Computed values

[a mean-field microkinetic model on optB88-vdW//rev-vdW-DF2 (worse than guessing on published processes)] thermal ALD of molybdenum films on Mo(110) from MoO2Br2, with (CH3)2NNH2 as the second reactant, doses: 10 Pa for 2 s then 100 Pa for 10 s, with 5 s purges (remark: this model missed its lab check; saturation is unsure, as dense layers rebuild the surface; no growth of Mo; that may be false, as this functional puts deposition too far uphill): net Mo growth per cycle (100 °C) = 0.00 atoms/nm², net Mo growth per cycle (200 °C) = 0.00 atoms/nm²